Calculated properties

amorphous In-Ga-Zn-O (In:Ga:Zn = 2:1:3), Zn atom (bonded to 4 O; to 3 O without the defect; 3.43 Å from the defect) at an O vacancy (charge +2; the missing O was bonded to 1 Ga and 2 Zn; nearest metals Zn at 2.0 Å, Ga at 2.4 Å, Zn at 2.7 Å, Zn at 2.8 Å and Ga at 3.3 Å) by r²SCAN (remark: such values missed their lab check; a learned potential made the glass; includes a lasting rearrangement of the glass) → ⁶⁷Zn quadrupole coupling constant (C_Q) 38.2 MHz, electric field gradient asymmetry parameter 0.14
amorphous InZnO_x (In/Zn = 5/1), Zn atom (bonded to 5 O; to 4 O without the defect; 2.80 Å from the defect) at interstitial H (charge -1; as a hydroxyl; nearest metals Zn at 2.5 Å, Zn at 2.6 Å, In at 2.7 Å, In at 2.7 Å and In at 2.8 Å) by HSE06 on r2SCAN geometries (remark: such values missed their lab check; a learned potential made the glass; it may ionize in a larger cell; metals trap two of the electrons, and in HSE06 such forms are almost never as stable as charge +1) → ⁶⁷Zn quadrupole coupling constant (C_Q) 18.8 MHz
amorphous In-Ga-Zn-O (In:Ga:Zn = 1:3:6), Zn atom (bonded to 4 O; 2.86 Å from the defect) at an O vacancy (charge +2; the missing O was bonded to 1 In and 3 Zn; nearest metals Zn at 2.0 Å, Zn at 2.0 Å, In at 2.4 Å, Zn at 2.5 Å and Zn at 2.9 Å) by LAK on r2SCAN geometries (remark: such values missed their lab check; a learned potential made the glass) → ⁶⁷Zn quadrupole coupling constant (C_Q) -31.3 MHz
amorphous GaZnO_x (Ga/Zn = 2/1), Zn atom (bonded to 4 O at 1.98 to 2.23 Å), defect-free, quenched sample 7 by r2SCAN with semicore states (remark: such values missed their lab check; a learned potential made the glass) → ⁶⁷Zn quadrupole coupling constant (C_Q) 23.4 MHz
amorphous Ga-Zn oxide (Ga:Zn = 1:2), Zn atom (bonded to 5 O; 3.12 Å from the defect) at interstitial H (charge -1; as a hydroxyl; nearest metals Zn at 2.4 Å, Zn at 2.4 Å, Ga at 2.5 Å, Zn at 2.9 Å and Zn at 3.1 Å) by r²SCAN (remark: such values missed their lab check; a learned potential made the glass; metals trap two of the electrons, and in HSE06 such forms are almost never as stable as charge +1; includes a lasting rearrangement of the glass) → ⁶⁷Zn quadrupole coupling constant (C_Q) 15.5 MHz, electric field gradient asymmetry parameter 0.50
amorphous In-Ga-Zn-O (In:Ga:Zn = 3:1:2), Zn atom (bonded to 4 O; 3.05 Å from the defect) at an O vacancy with one H 4.0 Å away (charge -1; as H on metal; the missing O was bonded to 2 In and 2 Zn; the metals nearest to the vacant site are In at 1.3 Å, In at 1.7 Å, In at 2.8 Å, Zn at 3.8 Å and Ga at 3.8 Å) by LAK on r2SCAN geometries (remark: such values missed their lab check; a learned potential made the glass; metals trap two of the electrons, and in HSE06 such forms are almost never as stable as charge +1) → ⁶⁷Zn quadrupole coupling constant (C_Q) 16.2 MHz
amorphous In-Ga-Zn oxide (In:Ga:Zn = 5:1:6), Zn atom (bonded to 4 O; 2.93 Å from the defect) at interstitial H (charge -1; as a hydroxyl; nearest metals In at 2.6 Å, In at 2.6 Å, In at 2.6 Å, Ga at 2.7 Å and Zn at 2.9 Å) by HSE06 on r2SCAN geometries (remark: such values missed their lab check; a learned potential made the glass; it may ionize in a larger cell; metals trap two of the electrons, and in HSE06 such forms are almost never as stable as charge +1; includes a lasting rearrangement of the glass) → ⁶⁷Zn quadrupole coupling constant (C_Q) 25.8 MHz
amorphous In-Ga-Zn-O (In:Ga:Zn = 1:1:4), Zn atom (with a share of the trapped electrons; neighbours O at 2.01, 2.02 and 2.03 Å; nearest metal Zn at 2.59 Å; 4.01 Å from the defect) at interstitial H (charge -1; as a hydroxyl; nearest metals Zn at 2.3 Å, Zn at 2.5 Å, Zn at 2.5 Å, Zn at 2.6 Å and Ga at 2.9 Å) by HSE06 on r2SCAN geometries (remark: such values missed their lab check; a learned potential made the glass; it may ionize in a larger cell; metals trap two of the electrons, and in HSE06 such forms are almost never as stable as charge +1; includes a lasting rearrangement of the glass; the sign means little, as η is near 1) → ⁶⁷Zn quadrupole coupling constant (C_Q) -13.5 MHz, electric field gradient asymmetry parameter 0.93
amorphous Ga-Zn oxide (Ga:Zn = 1:1), Zn atom (with a share of the trapped electrons; neighbours O at 1.93, 2.00 and 2.12 Å; nearest metal Ga at 2.56 Å; 1.77 Å from the defect) at an O vacancy (charge 0; the missing O was bonded to 1 Ga and 2 Zn; nearest metals Ga at 1.5 Å, Zn at 1.8 Å, Zn at 2.1 Å, Ga at 2.8 Å and Ga at 3.3 Å) by r²SCAN (remark: such values missed their lab check; a learned potential made the glass) → ⁶⁷Zn quadrupole coupling constant (C_Q) 20.3 MHz, electric field gradient asymmetry parameter 0.60
amorphous In-Zn oxide (In:Zn = 1:5), Zn atom (bonded to 4 O; 2.73 Å from the defect) at interstitial H (charge -1; as a hydroxyl; nearest metals Zn at 2.4 Å, Zn at 2.4 Å, Zn at 2.4 Å, Zn at 2.6 Å and Zn at 2.7 Å) by HSE06 on r2SCAN geometries (remark: such values missed their lab check; a learned potential made the glass; metals trap two of the electrons, and in HSE06 such forms are almost never as stable as charge +1; includes a lasting rearrangement of the glass) → ⁶⁷Zn quadrupole coupling constant (C_Q) -12.3 MHz
amorphous In-Ga-Zn-O (In:Ga:Zn = 1:2:1), Zn atom (bonded to 4 O; 2.29 Å from the defect) at an O vacancy holding two H (charge +2; as one H on metal and a hydroxyl; the missing O was bonded to 2 Ga and 1 Zn; nearest metals Ga at 1.6 Å, Zn at 2.7 Å, Ga at 2.8 Å, Ga at 2.8 Å and Ga at 3.1 Å) by r²SCAN (remark: such values missed their lab check; a learned potential made the glass; the sign means little, as η is near 1) → ⁶⁷Zn quadrupole coupling constant (C_Q) -28.6 MHz, electric field gradient asymmetry parameter 0.92
amorphous In-Ga-Zn-O (In:Ga:Zn = 3:2:1), Zn atom (bonded to 5 O; 2.67 Å from the defect) at an O vacancy (charge 0; the missing O was bonded to 1 In, 1 Ga and 1 Zn; nearest metals In at 1.8 Å, Ga at 2.5 Å, Zn at 2.6 Å, Zn at 2.7 Å and In at 3.3 Å) by HSE06 on r2SCAN geometries (remark: such values missed their lab check; a learned potential made the glass; it may ionize in a larger cell) → ⁶⁷Zn quadrupole coupling constant (C_Q) 28.1 MHz
amorphous InZnO_x (In/Zn = 2/1), Zn atom (bonded to 4 O at 1.96 to 2.03 Å), defect-free, quenched sample 8 by LAK on r2SCAN geometries (remark: such values missed their lab check; a learned potential made the glass) → ⁶⁷Zn quadrupole coupling constant (C_Q) 12.1 MHz
amorphous In-Ga-Zn-O (In:Ga:Zn = 3:1:1), Zn atom (bonded to 4 O at 1.92 to 2.02 Å), defect-free, quenched sample 5 by LAK on r2SCAN geometries (remark: such values missed their lab check; a learned potential made the glass) → ⁶⁷Zn quadrupole coupling constant (C_Q) -18.9 MHz
amorphous In-Ga-Zn-O (In:Ga:Zn = 1:1:2), Zn atom (bonded to 4 O; to 5 O without the defect; 2.65 Å from the defect) at an O vacancy holding one H (charge -1; as H on metal; the missing O was bonded to 2 In and 2 Zn; nearest metals Zn at 1.9 Å, In at 2.1 Å, Zn at 2.7 Å, In at 3.0 Å and Ga at 3.2 Å) by r²SCAN (remark: such values missed their lab check; a learned potential made the glass; metals trap two of the electrons, and in HSE06 such forms are almost never as stable as charge +1) → ⁶⁷Zn quadrupole coupling constant (C_Q) 19.0 MHz, electric field gradient asymmetry parameter 0.55
amorphous GaZnO_x (Ga/Zn = 1/5), Zn atom (bonded to 4 O; 3.97 Å from the defect) (the higher in coupling of 2 such) at an O vacancy (charge 0; the missing O was bonded to 1 Ga and 3 Zn; nearest metals Zn at 1.4 Å, Zn at 1.8 Å, Zn at 1.9 Å, Ga at 3.0 Å and Zn at 3.4 Å) by HSE06 on r2SCAN geometries (remark: such values missed their lab check; a learned potential made the glass; includes a lasting rearrangement of the glass) → ⁶⁷Zn quadrupole coupling constant (C_Q) -12.0 MHz
amorphous InZnO_x (In/Zn = 1/3), Zn atom (bonded to 4 O; 3.40 Å from the defect) at an O vacancy holding one H (charge +1; as H on metal; the missing O was bonded to 1 In and 3 Zn; nearest metals In at 1.8 Å, Zn at 2.1 Å, Zn at 2.2 Å, Zn at 2.2 Å and In at 3.3 Å) by r²SCAN (remark: such values missed their lab check; a learned potential made the glass) → ⁶⁷Zn quadrupole coupling constant (C_Q) 15.3 MHz, electric field gradient asymmetry parameter 0.46
amorphous In-Ga-Zn-O (In:Ga:Zn = 2:1:2), Zn atom (bonded to 4 O and 1 H; to 4 O without the defect; 1.97 Å from the defect) at an O vacancy with one H 2.2 Å away (charge -1; as H on metal; the missing O was bonded to 3 In and 1 Ga; the metals nearest to the vacant site are Ga at 1.6 Å, In at 2.2 Å, In at 2.5 Å, In at 2.5 Å and Ga at 3.4 Å) by HSE06 on r2SCAN geometries (remark: such values missed their lab check; a learned potential made the glass; it may ionize in a larger cell; metals trap two of the electrons, and in HSE06 such forms are almost never as stable as charge +1) → ⁶⁷Zn quadrupole coupling constant (C_Q) 25.7 MHz
amorphous GaZnO_x (Ga/Zn = 5/1), Zn atom (bonded to 4 O; 3.72 Å from the defect) at an O vacancy holding two H (charge +2; as one H on metal and a hydroxyl; the missing O was bonded to 3 Ga; nearest metals Ga at 1.8 Å, Ga at 2.0 Å, Ga at 2.2 Å, Ga at 3.1 Å and Zn at 3.6 Å) by HSE06 on r2SCAN geometries (remark: such values missed their lab check; a learned potential made the glass) → ⁶⁷Zn quadrupole coupling constant (C_Q) 34.9 MHz
amorphous In-Ga-Zn-O (In:Ga:Zn = 1:4:1), Zn atom (bonded to 4 O; to 5 O without the defect; 3.80 Å from the defect) at an O vacancy with one H 2.6 Å away (charge -1; as H on metal; the missing O was bonded to 1 In and 2 Ga; the metals nearest to the vacant site are Ga at 1.4 Å, In at 1.9 Å, Ga at 2.1 Å, Zn at 3.1 Å and Ga at 3.4 Å) by HSE06 on r2SCAN geometries (remark: such values missed their lab check; a learned potential made the glass; metals trap two of the electrons, and in HSE06 such forms are almost never as stable as charge +1) → ⁶⁷Zn quadrupole coupling constant (C_Q) -18.3 MHz
amorphous InZnO_x (In/Zn = 1/1), Zn atom (bonded to 4 O at 1.94 to 2.02 Å), defect-free, quenched sample 7 by LAK on r2SCAN geometries (remark: such values missed their lab check; a learned potential made the glass) → ⁶⁷Zn quadrupole coupling constant (C_Q) 28.3 MHz
amorphous In-Ga-Zn-O (In:Ga:Zn = 1:3:2), Zn atom (bonded to 5 O; 2.56 Å from the defect) at interstitial H (charge -1; as a hydroxyl; nearest metals Ga at 2.5 Å, Zn at 2.5 Å, Zn at 2.6 Å, Ga at 2.7 Å and In at 2.9 Å) by r²SCAN (remark: such values missed their lab check; a learned potential made the glass; metals trap two of the electrons, and in HSE06 such forms are almost never as stable as charge +1; includes a lasting rearrangement of the glass) → ⁶⁷Zn quadrupole coupling constant (C_Q) -16.2 MHz, electric field gradient asymmetry parameter 0.65
amorphous InZnO_x (In/Zn = 1/2), Zn atom (bonded to 4 O at 1.92 to 2.05 Å) (the lower in coupling of 2 such), defect-free, quenched sample 5 by r2SCAN with semicore states (remark: such values missed their lab check; a learned potential made the glass) → ⁶⁷Zn quadrupole coupling constant (C_Q) -24.7 MHz
amorphous In-Ga-Zn-O (In:Ga:Zn = 10:1:1), Zn atom (bonded to 4 O; 1.94 Å from the defect) at an O vacancy (charge +2; the missing O was bonded to 2 In and 1 Zn; nearest metals Zn at 1.9 Å, In at 2.2 Å, In at 2.3 Å, In at 3.2 Å and In at 3.5 Å) by LAK on r2SCAN geometries (remark: such values missed their lab check; a learned potential made the glass) → ⁶⁷Zn quadrupole coupling constant (C_Q) -22.3 MHz